Formula; Symmetry; Case; Theory; σ_abs at the first Al K-edge XAS peak (FCH) [Mb]
AlMn4Ti4; R-3; element: Al, hole: whole; r²SCAN, with a whole hole; 0.189